First-principles data

At the vdW-DF3-opt2 level, Ge2 P1 Ti3 Zr3 [P-62m] shows an atomic volume of 17.3 Å^3/atom.

According to r2SCAN+D3(BJ), MgNb2O2F8 [C2/m] has a D_calc of 3.231 g/cc, a mean nearest-neighbour (NN) spacing of 1.878 Å, a cell parameter a of 8.919 Å, a b of 6.645 Å, a β (conventional cell) of 118.0 deg and a ⟨d_NN⟩ for Nb of 1.686 Å.

According to HISS, Al2 C1 [P-3m1] (in the unit cell of Al2B) has a calculated bandgap of 0.00 eV.

At the r2SCAN+D3(BJ) level, Bi2OS2 [P4/nmm] (+2.25% shear strain between [001] and [100]) shows a minimum optical phonon frequency ω_min at the Γ point (imaginary modes negative) of 24.55 cm-1.

At the DFT (PBEsol) level, Fe1 Ni1 Re1 [P3m1] (remark: not the ground state) shows a minimum optical phonon frequency ω_min at the Γ point (imaginary modes negative) of 97.77 cm-1.

At the r2SCAN meta-GGA level, Cr2 V1 [Fd-3m] (in the unit cell of NbCr2) (remark: doubtful; without LO-TO splitting) shows a highest optical phonon frequency at Γ of 372 cm-1.

According to DFT (PBEsol), In1 Pd1 Sr1 [P-6m2] has a bulk modulus B of 49 GPa.

According to DFT (PBEsol), As1 Hg1 P1 [R3m] has a minimum optical phonon frequency ω_min at the Γ point (imaginary modes negative) of 19.69 cm-1.

At the r2SCAN+D4 level, Ag1 Cu1 F6 [R-3] (+2.4% biaxial strain parallel to (11-20)) shows a net spin moment of 0.00 μB/atom.

According to DFT (PBEsol), ordered Ca2NBr0.5I0.5 [R-3m] (remark: without LO-TO splitting) has a highest optical phonon frequency at Γ of 476 cm-1.

According to EAM (force field), Al1 Ni6 Zr1 [P4/mmm] (at p = 4 GPa) has a minimum optical phonon frequency ω_min at the Γ point (imaginary modes negative) of 123.9 cm-1.

At the r2SCAN meta-GGA level, Pb2CdSnSe4 [R3m] (+1.6% uniaxial strain along [0001]) shows an atomic volume of 27.4 Å^3/atom.

According to HSE06 hybrid DFT, CrPd4Au [Pmmm] has an atomic volume of 15.5 Å^3/atom.

According to SevenNet-l3i5 (machine-learned potential), Al4 Cu1 Ti1 [Amm2] (remark: without LO-TO splitting) has a highest optical phonon frequency at Γ of 331 cm-1.

According to WC, Cu2 Rh1 [Immm] (remark: doubtful: it includes the strain energy of another functional's geometry) has a ΔE_f of 0.11 eV atom⁻¹.

According to HSE06 hybrid DFT, Pb1 S2 Se2 Sn3 [Cmmm] has a calculated bandgap of 0.26 eV.